hybrid DFT (HSE06) run on F2 Mn2 O1 Sr2 Te2 (space group I4/mmm, tetragonal), ε = -1.5% along [110], all other strain components zero finished: softest optical mode frequency at q = 0 (negative if unstable) = 72.43 cm-1
DFT (PBEsol) run on Ba1 Te3 Zr1 (space group Cmmm, orthorhombic) (remark: without LO-TO splitting) finished: highest Γ-point phonon frequency = 196 cm-1
DFT (r2SCAN) run on Al1 Ga3 N3 Sb1 (space group Cm, monoclinic) finished: ΔH_f = -0.3 eV per atom
DFT (PBEsol) run on Cs1 Cu1 Mg1 Se2 (space group Cmme, orthorhombic) finished: mean electronic dielectric constant ε_∞ = 5.119, directionally averaged long-wavelength refractive index = 2.262